Simulation summary

LAK on r2SCAN geometries predicts that a Zn atom (bonded to 5 O at 1.92 to 2.35 Å) in low-density amorphous InGaZnO4 (5.53 g/cm³) (defect-free quenched configuration #3) (remark: such values missed their lab check; a learned potential made the glass) has a quadrupole coupling C_Q of ⁶⁷Zn of 15.7 MHz.
HSE06 on r2SCAN geometries gives a Zn atom (with a share of the trapped electrons; neighbours O at 1.91, 1.98 and 2.08 Å; nearest metal Zn at 2.61 Å; 4.59 Å from the defect) at interstitial H (charge -1; as a hydroxyl; nearest metals In at 2.5 Å, In at 2.6 Å, Zn at 2.6 Å, Zn at 2.8 Å and In at 2.9 Å) in amorphous 1:1:2 indium-gallium-zinc oxide (remark: such values missed their lab check; a learned potential made the glass; metals trap two of the electrons, and in HSE06 such forms are almost never as stable as charge +1) a quadrupole coupling C_Q of ⁶⁷Zn of 21.5 MHz and a field-gradient asymmetry η of 0.33.